[PW91] Pt2Sn3(0001) surface (space group No. 194), 19.5 Å thin film (remark: doubtful: it includes the strain energy of another functional's geometry): γ_surf = 0.63 J/m^2
[SevenNet-0 (machine-learned potential)] ordered Hf0.25Zr0.75Mn2 (space group No. 156): modulus of rigidity (Hill average) = 19.14 GPa, Hill Young's modulus EH = 55.27 GPa, ω_max(Γ) of the simulation cell = 228.8 cm^-1, E_mix (ref. ZrMn2 and HfMn2, both P63/mmc) = -0.548 meV/atom, polycrystalline Poisson's ratio ν (Hill average) = 0.444, longitudinal wave speed cL in a polycrystal = 4.711 km/s
[GGA-PBE] HfC (hafnium monocarbide) (space group No. 194), (0001) face, 7.0 Å thin film: conduction band minimum below the vacuum level = 3.21 eV
[LDA] ordered W0.5Mo0.5(010) surface (space group No. 65), 8.9 Å thin film (remark: doubtful: it includes the strain energy of another functional's geometry): γ_surf = 3.42 J/m^2